Simulation summary

[r²SCAN+rVV10] β-Si3N4(0001) with 6.0 NH2 and 6.0 NH per nm², etch step (*N)2(*NH)Si(OCH3) + H2O(g) → (*N)2(*NH)Si(OH) + CH3OH(g) (H2O replacing OCH3), 1.50 nm² cell: Si-O distance at the transition state (a bond that the reaction forms) = 1.96 Å, O-H distance at the transition state (a bond that the reaction forms) = 1.17 Å, oxygen–hydrogen separation in the transition state for the bond that breaks = 1.19 Å, silicon–oxygen separation in the transition state for the bond that breaks = 2.15 Å, TS imag. freq. (lower limit) = 443 cm^-1